First-principles data

DFT (r2SCAN) predicts that AgPO3 in C2/c, #15 has a ΔH_f of -1.68 eV atom⁻¹.
r²SCAN+rVV10 predicts that the Pd-Pb-Bi compound Pd3Pb3Bi4 in Cmcm, #63 has a ΔH_f of -0.18 eV atom⁻¹.
DFT (r2SCAN) predicts that VMnFeSi (vanadium manganese iron silicide) in F-43m, #216 has a crystal density of 7.25 g/cc, an energy relative to competing phases of -29 meV per atom and a cohesive energy (E_coh) of 4.72 eV atom⁻¹.
DFT (r2SCAN) gives the Ni-Cu-Ga compound Ni5Cu6Ga in P63, #173 a mean atomic volume of 11.1 Å³ per atom.
DFT (r2SCAN) predicts that Ti3W2N6 (titanium tungsten nitride) in Cmmm, #65 has a mean atomic volume of 10.2 Å³ per atom.
r²SCAN+rVV10 gives the Mg-Pd-Bi compound MgPdBi in P63/mmc, #194 a ΔH_f of -0.27 eV atom⁻¹.
DFT (r2SCAN) predicts that the Ta-Nb-Pb compound Ta19Nb4Pb2 in I4/m, #87 has a ΔH_f of 0.04 eV atom⁻¹.
DFT (r2SCAN) predicts that Nb2VO3 (niobium vanadium oxide) in P4/mmm, #123 has a crystal density of 6.64 g/cc, an energy relative to competing phases of 39 meV per atom, a cohesive energy (E_coh) of 6.54 eV atom⁻¹ and a total density of states (TDOS) at E_F of 0.41 per eV per atom.